First-principles data

crystal & space group & functional & V(300 K) from r2SCAN with phonon contributions [Å3/atom] \\
\hline
YRh(BO3)2 & R-3 & r2SCAN, at 300 K with vibrations & 10.51 \\